Simulation summary

[r2SCAN meta-GGA] β-Ga2O3, vacancy–calcium defect pair (VO–CaGa), CN(O site) = 3 Ga at 1.91 Å on average, CN(Ga site) = 6 O at 2.00 Å on average, total moment 0 μ_B in the +1 charge state and 1 μ_B in the 0 charge state (remark: one charge is never the lowest (negative U); one vibration describes it poorly; the host also self-traps holes; from an extrapolated curve; such barriers missed their lab check, and real ones can be far lower): nonradiative hole capture barrier in the Marcus approximation, charge state 0 before capture = 0.01 eV
[DFT (PBEsol)] isolated silver adatom on the (0001) surface of ruthenium subjected to 3% tensile biaxial strain (remark: not checked against measurements): adatom migration barrier for hopping in the most favorable direction = 0.085 eV
[DFT (PBEsol)] Zn at the metal/ceramic-type coincidence boundary joining Rh(111) to the Si-terminated (111) face of 3C-SiC, solute coverage 1 atom per 0.75 nm², 4:3 coincidence cell, 30° rotation, SiC strained 0.7% and 0.7% (remark: the same calculation in r2SCAN missed its lab check; an idealized interface, with no sites tried inside the SiC; the conductor would break within itself first; includes a transfer of charge that parted faces wouldn't have): Rice-Wang change in work of separation per solute atom, solute on the SiC fracture surface (negative if embrittling) = -0.54 eV
[r2SCAN with HSE06 band edges] wurtzite BeO in P63mc, Pt on Be's site (remark: such peaks were too low in GaN): free-to-bound emission peak (radiative electron capture, initial q = 0) = 3.75 eV
[DD-PBE0 on HSE06 geometries] AlN, scandium–beryllium defect pair (ScAl–BeAl), charge +1, spin 1, about C1 symmetry, nucleus: Al with 4 N at 1.86 to 1.89 Å, 1.89 Å from the atom with the most spin: ²⁷Al nuclear quadrupole coupling constant (NQCC) = 3.50 MHz, N↑ − N↓ in the atom's Voronoi cell = -0.001 electrons
[r2SCAN meta-GGA] fcc Cu Σ5 (310)[001] symmetric tilt GB with O on an interstitial site, boundary decorated with one O atom per 0.20 nm², elongated along its normal at 0 K with the cross-section held fixed, bicrystal cell of 40 sites, smallest width 3.6 Å, interboundary distance 12 Å (remark: not checked against measurements; the boundary with O gave way in part first, so it may depend much on the loading steps): ideal tensile strength change Δσ_max/σ_max(clean GB) = -30.8 %
[DFT-LDA] polar orthorhombic HfO2 with Ce substituting for 6.25% of the cations, (001) film with εxx = εyy = +1% in the film plane, one Hf30Ce2O64 SQS supercell, homogeneous reversal via space group Pbcm, O atoms traversing the cation planes (remark: the same calculation in r2SCAN+rVV10 missed its lab check; real films switch at far lower fields): Ec (intrinsic, max. path slope, forward) = 17.0 MV/cm, Ec (intrinsic, max. path slope, backward) = 17.0 MV/cm
[rev-vdW-DF2] clean Ir(111), band of the rock of CH3 bonded to Ir (2 modes per cell) at the reacting site before the step Me* → CH2* + H* (earlier: Me is adsorbed alone), simulation cell of 1.0 nm² (remark: such values missed their lab check in r2SCAN+rVV10): intensity-weighted average harmonic wavenumber = 742 cm-1
[HSE06 ΔSCF on r2SCAN+rVV10 geometries] α-cristobalite SiO2(101) slab with single (Q3) silanols at a coverage of 4.9 nm⁻², C atom (in a molecule with no bond to the surface; bonded to H, 2 C and Mo; one of 12 alike) of intact adsorbed Mo(C6H6)2, surface coverage 0.61 nm⁻² (remark: its lab check passed, but had no case like this): binding energy Eb of the carbon 1s level with respect to the vacuum level of the surface without adsorbates (calibrated to one measured line) = 290.09 eV
[r2SCAN molecular dynamics] (100) surface of silicon, initially bare with p(2×2) buckled dimers, after addition of 10.2 chlorine atoms per square nanometer, one impact of a neutral 50 eV Ar atom, polar angle 0°, aim offset 0.1 Å from the middle of the largest open gap between the top atoms, incoming line 0.29 Å from Cl (1.1 Å below top) and 0.60 Å from Si (3.0 Å below top), 0 K substrate, depths below the host's highest atom, negative above it (remark: one trajectory, not a mean): E_kin,slab(t = 35.3 fs) = 42.56 eV, E_kin,slab(t = 52.4 fs) = 31.99 eV, E_kin,slab(t = 123.2 fs) = 19.52 eV, E_kin,slab(t = 206.6 fs) = 11.66 eV, E_kin,slab(t = 290.3 fs) = 10.28 eV, E_kin,slab(t = 374.3 fs) = 8.72 eV
[rev-vdW-DF2] an adatom of Al on free-standing monolayer SnSe (puckered) (remark: a carrier spreads over the cell; its spin or shape changed in this method; not checked against measurements): binding energy of the free neutral atom to the sheet (positive if bound) = 1.85 eV
[DD-PBE0] F_O in amorphous In-Zn oxide (In:Zn = 1:5), in place of an O atom that was bonded to four Zn atoms at 1.93, 1.99, 2.04 and 2.07 Å (remark: a learned potential made the glass; not checked against measurements; one site in one model): energy of the oxygen vacancy filling reaction with half a molecule of F2 (defect charge 0 unfilled and +1 filled, Fermi level at the conduction band minimum, negative if favoured) = -5.19 eV, energy of the oxygen vacancy filling reaction with half a molecule of F2 (defect charge +2 unfilled and +1 filled, Fermi level at the conduction band minimum, negative if favoured) = -4.93 eV